Calculated properties

We ran r2SCAN+rVV10 on (Ta2O5)0.37(SiO2)0.137(TeO2)0.493 glass (remark: a learned potential made the glass; this method failed its lab check; its conductivities tend to be low) and found that its thermal conductivity at 600 K from Allen-Feldman theory is 0.683 W m⁻¹ K⁻¹.

We ran r2SCAN+rVV10 on amorphous Ba40Hf30Zr30 oxide (remark: a learned potential made the glass) and found that its volumetric mass density is 6.33 g/cc.